{"compound": "Hf3Ti4Bi2", "space_group": "C2/m", "method": "DFT (r2SCAN)", "magnitude of the spin contribution to the titanium magnetic moment in the presence of SOC [μB]": 0.81}
{"compound": "Mo4AlS8", "space_group": "R3m", "method": "DFT (r2SCAN)", "average volume of aluminum atoms by Bader partitioning [Å^3]": 5.4, "average volume of molybdenum atoms by Bader partitioning [Å^3]": 12.8, "average volume of sulfur atoms by Bader partitioning [Å^3]": 22.2}
{"compound": "Pb2CaI6", "space_group": "R-3m", "method": "r²SCAN+rVV10", "shortest Ca–I bond length [Å]": 3.14, "shortest Pb–I bond length [Å]": 3.23}
{"compound": "C5H7Cl2N5", "space_group": "Pnma", "method": "r²SCAN+rVV10 shifted to the HSE06 gap", "direct optical absorption onset E_onset at 1 μm⁻¹ [eV]": 3.82, "computed onset–gap separation (E_onset − E_gap) [eV]": 0.02, "direct optical absorption onset E_onset at 10 μm⁻¹ [eV]": 4.08, "optical absorption coefficient for vertical transitions at a wavelength of 589 nm [per μm]": 0.00, "maximum theoretical PV efficiency for a 0.5-micrometer-thick absorber (direct absorption only) [%]": 0.2}
{"compound": "Sn6CuLa2", "space_group": "Amm2", "method": "DFT (r2SCAN)", "elastic tensor component C44 [GPa]": 42.3, "elastic tensor component C55 [GPa]": 39.1, "elastic tensor component C66 [GPa]": 49.6}
{"compound": "SnZn2Se4", "space_group": "I-4", "method": "r²SCAN+rVV10", "computed lowest direct bandgap [eV]": 1.25, "bandgap calculated with spin–orbit coupling (SOC) [eV]": 1.14}
{"compound": "Ti8C3As2N3", "space_group": "P-3m1", "method": "DFT (r2SCAN)", "imaginary part of the dielectric constant due to interband transitions at 3 eV": 11, "imaginary part of the dielectric constant due to interband transitions at 5 eV": 9.7}
{"compound": "n = 3 Ruddlesden–Popper Ti3Sr4O10", "method": "r²SCAN shifted to the HSE06 gap", "direct optical absorption onset E_onset at 1 μm⁻¹ [eV]": 3.92, "computed onset–gap separation (E_onset − E_gap) [eV]": 0.56, "direct optical absorption onset E_onset at 10 μm⁻¹ [eV]": 4.26, "optical absorption coefficient for vertical transitions at a wavelength of 589 nm [per μm]": 0.00, "maximum theoretical PV efficiency for a 0.5-micrometer-thick absorber (direct absorption only) [%]": 0.2}
{"compound": "C8H18Cl2N2O2Zn", "space_group": "P-1", "method": "r²SCAN+rVV10", "elastic tensor component C11 [GPa]": 36.1, "elastic tensor component C12 [GPa]": 7.8, "elastic tensor component C13 [GPa]": 5.8, "elastic tensor component C22 [GPa]": 20.8, "elastic tensor component C23 [GPa]": 13.4, "elastic tensor component C33 [GPa]": 21.9}
{"compound": "LuAl(BO3)2", "space_group": "R-3", "method": "DFT (r2SCAN)", "average electron effective mass [m0]": 1.50}
{"compound": "C11H11NO4", "space_group": "P21", "method": "r²SCAN+rVV10", "principal EFG component Vzz at the N site [×10²¹ V/m²]": -8.57, "EFG asymmetry parameter η at the N site": 0.30, "N NQCC (absolute value) [MHz]": 4.24, "highest NQR transition frequency for N [MHz]": 3.50}
{"compound": "C3H7ClOSn", "space_group": "P21/c", "method": "r²SCAN+rVV10", "average volume of tin atoms by Bader partitioning [Å^3]": 26.4, "average volume of hydrogen atoms by Bader partitioning [Å^3]": 6.6, "average volume of carbon atoms by Bader partitioning [Å^3]": 8.6, "average volume of oxygen atoms by Bader partitioning [Å^3]": 13.2, "average volume of chlorine atoms by Bader partitioning [Å^3]": 31.9}
{"compound": "Pu2NiBaS4", "space_group": "Cmcm", "method": "DFT (r2SCAN)", "elastic tensor component C11 [GPa]": 126, "elastic tensor component C12 [GPa]": 50.3, "elastic tensor component C13 [GPa]": 29.9, "elastic tensor component C22 [GPa]": 106, "elastic tensor component C23 [GPa]": 48.6, "elastic tensor component C33 [GPa]": 121}
{"compound": "Pd2ZrMg2", "space_group": "Cmmm", "method": "DFT (r2SCAN)", "ΔHf [eV per atom]": -0.50}
{"compound": "PuBa2K3O6", "space_group": "C2/m", "method": "r²SCAN+U", "energy above hull (E_hull) [meV per atom]": 0.0, "theoretical density [g cm⁻³]": 5.28}
{"compound": "YLiKCl5", "space_group": "C2/c", "method": "r²SCAN+rVV10 shifted to the HSE06 gap", "direct optical absorption onset E_onset at 1 μm⁻¹ [eV]": 6.47, "computed onset–gap separation (E_onset − E_gap) [eV]": 0.20, "direct optical absorption onset E_onset at 10 μm⁻¹ [eV]": 6.66, "optical absorption coefficient for vertical transitions at a wavelength of 589 nm [per μm]": 0.00, "maximum theoretical PV efficiency for a 0.5-micrometer-thick absorber (direct absorption only) [%]": 0.0}
{"compound": "Zn3Cs2GeP4", "space_group": "C222", "method": "r²SCAN+rVV10", "average QTAIM charge of Cs [e]": 0.77, "average QTAIM charge of Zn [e]": 0.64, "average QTAIM charge of Ge [e]": 0.70, "average QTAIM charge of P [e]": -1.04}
{"compound": "Al3AgSc3Ge2", "space_group": "P-62m", "method": "DFT (r2SCAN)", "elastic tensor component C11 [GPa]": 155, "elastic tensor component C12 [GPa]": 71.9, "elastic tensor component C13 [GPa]": 64.4, "elastic tensor component C33 [GPa]": 173, "elastic tensor component C44 [GPa]": 73.1}
{"compound": "Pt4Zr", "space_group": "Imma", "method": "DFT (r2SCAN)", "average volume of zirconium atoms by Bader partitioning [Å^3]": 11.6, "average volume of platinum atoms by Bader partitioning [Å^3]": 17.5}
{"compound": "Pd9Al2Te", "space_group": "P4/mmm", "method": "DFT (r2SCAN)", "color coordinate L*": 83, "CIELAB a*": 0.00, "CIELAB yellow-blue coordinate b*": 1, "metric chroma C*ab": 1}
{"compound": "AlCsP2Se4S3", "space_group": "C2", "method": "r²SCAN with spin–orbit coupling", "valence-band spin splitting [meV]": 8, "valence-band linear Rashba/Dresselhaus spin-splitting coefficient [eV Å]": 0.13, "conduction-band spin splitting [meV]": 25, "spin-splitting strength α in the conduction band [eV Å]": 0.09}
{"compound": "Zn4ScSr3", "space_group": "P4/mmm", "method": "DFT (r2SCAN)", "elastic tensor component C11 [GPa]": 57.6, "elastic tensor component C12 [GPa]": 28.1, "elastic tensor component C13 [GPa]": 22.3, "elastic tensor component C33 [GPa]": 67.9, "elastic tensor component C44 [GPa]": 25.3, "elastic tensor component C66 [GPa]": 32.4}
{"compound": "Fe2Mg3Y4", "space_group": "P2/m", "method": "DFT (r2SCAN)", "principal EFG component Vzz at the Fe site [×10²¹ V/m²]": -3.78, "EFG asymmetry parameter η at the Fe site": 0.32}
{"compound": "K2CeSb2S6", "space_group": "C2/m", "method": "hybrid DFT (HSE06)", "computed energy band gap [eV]": 1.48}